Simulation summary

When MoFe2Al (Fm-3m) is calculated with r2SCAN+rVV10, the mean atomic volume is 12 Å³ per atom.

We ran PET-OMAD-S (machine-learned potential) on LiTi2N3 (Cmcm, no. 63) and found that its Voigt–Reuss–Hill shear modulus is 72.32 GPa, its Young's modulus (Voigt–Reuss–Hill average) is 183.6 GPa, its ν_H is 0.269, its speed of sound (longitudinal, polycrystalline) is 7.914 km/s, its S-wave velocity of the polycrystalline material is 4.448 km/s and its θ_D from elastic constants is 663.5 K.

We ran DFT (PBEsol) on Ti3AlC2 (P63/mmc, no. 194) (+0.75% biaxial strain parallel to (0001)) and found that its mean atomic volume is 13 Å³ per atom.

We ran DFT (PBEsol) on Mn2Fe3Ni7 (Fmmm) (-1% biaxial strain in the (001) plane) and found that its a is 4.914 angstrom, its lattice parameter b is 6.929 angstrom, its unit-cell edge length c is 15.11 angstrom, its ρ is 8.887 g cm⁻³, its average nearest-neighbour interatomic distance is 2.452 angstrom and its smallest first-neighbour distance of manganese is 2.458 angstrom.

When V7FeO12 (Cm, no. 8) is calculated with PBE+U, the largest single-site spin moment (m_max) is 3.750 μB.

We ran PET-OMat-S (machine-learned potential) on HfZr2WF12 (R-3m, no. 166) (-0.75% strain applied along the [1-100] axis) and found that its strain-induced change in total energy is -0.252 meV/atom and its axial stress under uniaxial loading (tensile positive) is -0.006 GPa.

We ran DFT (r2SCAN) on ordered Hf0.25Zr0.75O2 (Pmm2, no. 25) (biaxially strained by +1.5% in the (010) plane, cell otherwise fixed) and found that its computed smallest direct gap is 4.745 eV.

We ran DFT (PBE) on ordered Ge1.5Si1.5N4 (Pm, no. 6) (+1% strain applied along the [001] axis) and found that its a is 7.868 angstrom, its lattice parameter b is 3.014 angstrom, its unit-cell edge length c is 7.979 angstrom, its ρ is 4.209 g cm⁻³, its average nearest-neighbour interatomic distance is 1.782 angstrom and its smallest first-neighbour distance of nitrogen is 1.748 angstrom.

When a sheet of AgInI2 (-1.6% uniaxial strain along a shortest lattice vector) is calculated with HSE06@PBE, the ionization potential (IP) is 5.9 eV.

When Mg2GeHfO6 (R3) is calculated with SevenNet-0+D3(BJ) (machine-learned potential), the mean atomic volume is 11 Å³ per atom.

When ordered Sn0.5Si0.5O2 (P63mc, no. 186) is calculated with AM05, the effective mass of electrons is 0.53 m0.

We ran rev-vdW-DF2 on ReSeTe (P-6m2, no. 187) and found that its ρ is 9.539 g cm⁻³, its average nearest-neighbour interatomic distance is 2.621 angstrom, its a is 3.465 angstrom, its unit-cell edge length c is 13.15 angstrom and its mean Re-site bond distance (CN = 6) is 2.621 angstrom.

We ran TPSS on ordered Cd0.25Zn0.75Se (Amm2, no. 38) (remark: doubtful: it includes the strain energy of another functional's geometry) and found that its formation energy is -0.6 eV/atom.

When ordered AlP0.375As0.625 (Pm, no. 6) (-1.2% strain applied along the [001] axis) is calculated with DFT (LDA), the computed band gap E_g is 1.2 eV.

We ran PET-MAD-S 1.6 (machine-learned potential) on InGaAl4N6 (Cm) and found that its formation energy is -1.2 eV/atom.

We ran DFT (PBEsol) on Zn5STe4 (R3m) and found that its mean atomic volume is 27 Å³ per atom.

We ran PET-OMat-S (machine-learned potential) on Si2GeN4 (P21/m, no. 11) (-2% strain applied along the [100] axis) and found that its strain-induced change in total energy is 3.634 meV/atom and its axial stress under uniaxial loading (tensile positive) is -5.085 GPa.

We ran EAM (force field) on hcp Cu and found that its min. optical phonon freq. at Γ (imag. as negative) is 112.4 cm⁻¹.

When In2AlP2As (P3m1) (+3% biaxial strain in the (0001) plane) is calculated with DFT (r2SCAN), the effective mass of electrons is 0.07 m0.

We ran SevenNet-l3i5 (machine-learned potential) on VNi3N (Pm-3m, no. 221) and found that its speed of sound (longitudinal, polycrystalline) is 6.187 km/s, its S-wave velocity of the polycrystalline material is 2.352 km/s and its θ_D from elastic constants is 364.4 K.

We ran vdW-DF-cx on Pd2AuLi (Fm-3m, no. 225) and found that its mean atomic volume is 15 Å³ per atom.

When Ba3SrTa2O9 (P-3m1, no. 164) (-2% biaxial strain parallel to (11-20)) is calculated with DFT (PBEsol), the strain along the (11-20) plane normal is 1.544 %.

When InGaAl2O6 (R3) (+2% uniaxial strain along [0001]) is calculated with RPBE, the computed smallest direct gap is 2.926 eV.

We ran DFT (r2SCAN) on TiTaO4 (P-4m2, no. 115) and found that its DOS within ~0.2 eV of E_F is 0.349 states/eV per atom, its spin polarization near the Fermi level is 79.17 % and its largest single-site spin moment (m_max) is 0.618 μB.

When PtIr3GeSi3 (Pm) (+2.4% uniaxial strain along [010], other dimensions held) is calculated with DFT (PBEsol), the DOS within ~0.2 eV of E_F is 0.306 states/eV per atom, the strain-induced change in total energy is 6.440 meV/atom and the axial stress under uniaxial loading (tensile positive) is 5.717 GPa.

We ran SCAN on ordered WTaGe1.5Si2.5 (Pm, no. 6) and found that its mean atomic volume is 14 Å³ per atom.

We ran DFT (PBE) on Hf9Re4Fe (P63/mmc) and found that its magnetic moment is 0.0 μB/atom.

We ran WC on CsInO2 (P63/mmc, no. 194) (external pressure of 16 GPa) and found that its effective mass of electrons is 0.32 m0.

We ran PET-MAD-S 1.6 (machine-learned potential) on ZnSnBi2 (R3m, no. 160) ([11-20], [0001] shear strain component = +3%) and found that its strain-induced change in total energy is 1.232 meV/atom and its shearing stress (τ) is 0.392 GPa.

We ran PBE0 on ScGe2SbS5 (P3m1, no. 156) and found that its computed smallest direct gap is 1.819 eV.

When Pt2MnSe3 (P-3m1, no. 164) (constrained to the Pt2HgSe3 lattice) is calculated with DFT (PBEsol), the DOS within ~0.4 eV of E_F is 0.331 states/eV per atom, the spin polarization near the Fermi level is -44.27 % and the largest single-site spin moment (m_max) is 4.365 μB.

We ran DFT (PBEsol) on ordered Mg0.2Zn0.8O (P3m1, no. 156) (+1% strain applied along the [1-100] axis) and found that its a is 3.268 angstrom, its unit-cell edge length c is 25.90 angstrom, its ρ is 5.109 g cm⁻³, its average nearest-neighbour interatomic distance is 1.975 angstrom, its smallest first-neighbour distance of zinc is 1.976 angstrom and its longest Zn bond length in the first coordination shell is 1.988 angstrom.